Calculated properties

orthorhombic ordered MgSe₀.₆Te₀.₄ in Imm2
functional: DFT (PBEsol)
mean electronic dielectric constant ε_∞: 5.202
zero-frequency electronic refractive index (directional average): 2.281

cubic BeZn₃Te₄ in P4̄3m
functional: DFT (r2SCAN)
mean electronic dielectric constant ε_∞: 7.583
zero-frequency electronic refractive index (directional average): 2.754
optical birefringence (extraordinary minus ordinary): 0.000

Li2InGaS3Se in P1
functional: DFT (r2SCAN)
mean electronic dielectric constant ε_∞: 4.792
zero-frequency electronic refractive index (directional average): 2.189

pyrochlore Sc2Si2O7 in Fd-3m, -3% biaxial strain in the (111) plane
functional: DFT (PBEsol)
mean electronic dielectric constant ε_∞: 4.423
zero-frequency electronic refractive index (directional average): 2.103
optical birefringence (extraordinary minus ordinary): 0.010
expt.: unstrained Sc2Si2O7 (thortveitite, C2/m): refractive index 1.809 (single crystal, at 589 nm, greatest principal value)

monoclinic AuAlSe₂ in C2/c
functional: DFT (r2SCAN)
mean electronic dielectric constant ε_∞: 8.420
zero-frequency electronic refractive index (directional average): 2.902

monoclinic Cs₂Li₂Cd₂Te₃Se in C2
functional: DFT (PBEsol)
mean electronic dielectric constant ε_∞: 5.950
zero-frequency electronic refractive index (directional average): 2.439

MgK2ZnH4F2 in I4/mmm
functional: r²SCAN+D4
mean electronic dielectric constant ε_∞: 3.064
zero-frequency electronic refractive index (directional average): 1.750

tetragonal BaZrN₂ in P4/nmm, at 16 gigapascals
functional: DFT (r2SCAN)
remark: doubtful: two programs disagree under PBEsol
mean electronic dielectric constant ε_∞: 7.188
zero-frequency electronic refractive index (directional average): 2.681

monoclinic HgZn₃S₂Se₂ in Pm
functional: SOGGA
remark: doubtful
mean electronic dielectric constant ε_∞: 7.716
zero-frequency electronic refractive index (directional average): 2.778

monoclinic Cd₂MgBeS₂Se₂ in Pm
functional: DFT (r2SCAN)
mean electronic dielectric constant ε_∞: 5.205
zero-frequency electronic refractive index (directional average): 2.281

KTlLi3I5 in Cm
functional: DFT (PBEsol)
mean electronic dielectric constant ε_∞: 4.125
zero-frequency electronic refractive index (directional average): 2.031

monoclinic K₂TeSOF₄ in Cm, keeping the Rb₂TeSOF₄ lattice
functional: r²SCAN+D4
mean electronic dielectric constant ε_∞: 2.381
zero-frequency electronic refractive index (directional average): 1.543

orthorhombic Cd₃STe₂ in Imm2
functional: DFT (r2SCAN)
remark: doubtful
mean electronic dielectric constant ε_∞: 6.981
zero-frequency electronic refractive index (directional average): 2.642

ScCuSe2 in P-421m
functional: DFT (PBEsol)
remark: doubtful
mean electronic dielectric constant ε_∞: 13.05
zero-frequency electronic refractive index (directional average): 3.612

tetragonal ZnTe in P4₂/mnm
functional: DFT (r2SCAN)
mean electronic dielectric constant ε_∞: 7.321
zero-frequency electronic refractive index (directional average): 2.706
expt.: ZnTe (F-43m): electronic permittivity 7.28 (300 K); ZnTe (cubic, point group -43m, F-43m): refractive index 3.01 (single crystal, at 616 nm)

monoclinic Ba₄SnSiS₈ in Pm
functional: DFT (PBEsol)
mean electronic dielectric constant ε_∞: 5.218
zero-frequency electronic refractive index (directional average): 2.284